{"compound": "AlCoVTi", "space_group": "F-43m, cubic", "method": "r2SCAN shifted to the HSE06 gap", "direct absorption coefficient at 589 nm [per μm]": 62, "theoretical maximum power conversion efficiency of a 0.5 μm thick solar cell from direct absorption [%]": 15.8}
{"compound": "InZnPtNi", "space_group": "F-43m, cubic", "method": "r²SCAN", "occupation n_3d per Ni atom": 9.0, "EF-referenced center of mass of the occupied Ni 3d partial DOS [eV]": -1.51, "occupation n_5d per Pt atom": 9.2, "EF-referenced center of mass of the occupied Pt 5d partial DOS [eV]": -3.75, "occupation n_3d per Zn atom": 10, "EF-referenced center of mass of the occupied Zn 3d partial DOS [eV]": -7.58}
{"compound": "CaPt4Bi", "space_group": "F-43m", "method": "r²SCAN", "shortest Pt–Pt distance [Å]": 2.71, "Ca–Pt nearest-neighbor distance [Å]": 3.18, "Pt–Bi nearest-neighbor distance [Å]": 3.18}
{"compound": "FeCeLi2H8", "space_group": "P2/m, monoclinic", "method": "r²SCAN", "Vzz at the Li nucleus [×10²¹ V/m²]": -0.07, "EFG asymmetry parameter η at the Li site": 0.98, "modulus of the lithium nuclear quadrupole coupling e²Qq/h [MHz]": 0.068, "Li NQR frequency ν_NQR (highest line) [MHz]": 0.039, "Vzz at the Fe nucleus [×10²¹ V/m²]": 11.1, "EFG asymmetry parameter η at the Fe site": 0.02}
{"compound": "Sr2OBr2", "space_group": "Ibam, orthorhombic", "method": "r2SCAN+rVV10", "electron effective mass m* [m₀]": 0.37}
{"compound": "La3PSe2", "space_group": "P-3m1, trigonal", "method": "r2SCAN+rVV10", "wavelength of the dip in R(λ) [nm]": 640, "reflectance at the dip minimum [%]": 10}
{"compound": "Al3Zr12Sc", "space_group": "P4/mmm, tetragonal", "method": "r²SCAN", "single-crystal elastic constant C11 [GPa]": 138, "single-crystal elastic constant C12 [GPa]": 74.6, "single-crystal elastic constant C13 [GPa]": 73.9, "single-crystal elastic constant C33 [GPa]": 139, "single-crystal elastic constant C44 [GPa]": 65.5, "single-crystal elastic constant C66 [GPa]": 65.4}
{"compound": "AlSO4F", "space_group": "C2/c, monoclinic", "method": "r²SCAN", "band gap pressure coefficient [meV/GPa]": 90.1, "computed derivative of the band gap with respect to ln V [eV]": -8.27, "computed hydrostatic deformation potential of the lowest direct gap (dE/d ln V) [eV]": -8.27, "bulk modulus of elasticity [GPa]": 91.7}
{"compound": "GeIBr", "space_group": "P3m1", "method": "HSE06", "computed direct band gap [eV]": 2.84, "computed energy gap including spin-orbit interaction [eV]": 2.64, "computed minimum direct band gap with spin-orbit coupling [eV]": 2.69}
{"compound": "LuCr2Si2", "space_group": "I4/mmm", "method": "r²SCAN", "wavelength of the dip in R(λ) [nm]": 460, "reflectance at the dip minimum [%]": 40}
{"compound": "C4H12GaNO", "space_group": "P2_1/c, monoclinic", "method": "r2SCAN+rVV10 shifted to the HSE06 gap", "long-wavelength index of refraction": 1.59, "ion-clamped dielectric constant": 2.54, "589 nm refractive index": 1.61, "long-wavelength refractive-index anisotropy": 0.052, "birefringence (λ = 589 nm)": 0.055, "Abbe number Vd": 56}
{"compound": "GaV4MgC2", "space_group": "P-6m2, hexagonal", "method": "r²SCAN", "density of states at the Fermi energy [per eV per atom]": 0.52}